DFT results

Compound  Space group  Theory  Result
Bi2PdY6  P-62m  r²SCAN+rVV10  Y 4d partial density of states at the Fermi level per eV per Y atom 0.73; Pd 4d partial density of states at the Fermi level per eV per Pd atom 0.11; Bi 6s partial density of states at the Fermi level per eV per Bi atom 0.013; Bi 6p partial density of states at the Fermi level per eV per Bi atom 0.084
Cu2IrMg4  R-3m  r²SCAN  Ir 5d partial density of states at the Fermi level per eV per Ir atom 0.48; Cu 3d partial density of states at the Fermi level per eV per Cu atom 0.047
CrNi2  Cmcm  r²SCAN  Cr 3d partial density of states at the Fermi level per eV per Cr atom 1.19; Ni 3d partial density of states at the Fermi level per eV per Ni atom 1.04
Sc3Y4  C2/m  r²SCAN  Y 4d partial density of states at the Fermi level per eV per Y atom 0.91; Sc 3d partial density of states at the Fermi level per eV per Sc atom 1.10
CoRhTe4  P21/c  r²SCAN  Co 3d partial density of states at the Fermi level per eV per Co atom 0.16; Rh 4d partial density of states at the Fermi level per eV per Rh atom 0.21; Te 5s partial density of states at the Fermi level per eV per Te atom 0.011; Te 5p partial density of states at the Fermi level per eV per Te atom 0.16
ScSi  Cmcm  r²SCAN  Sc 3d partial density of states at the Fermi level per eV per Sc atom 0.72; Si 3p partial density of states at the Fermi level per eV per Si atom 0.16
CaZn2  Fd-3m  r²SCAN  Ca 3d partial density of states at the Fermi level per eV per Ca atom 0.72; Zn 3d partial density of states at the Fermi level per eV per Zn atom 0.008
Ca3InMg2  Cmmm  r²SCAN  Ca 3d partial density of states at the Fermi level per eV per Ca atom 0.57; In 5s partial density of states at the Fermi level per eV per In atom 0.030; In 5p partial density of states at the Fermi level per eV per In atom 0.52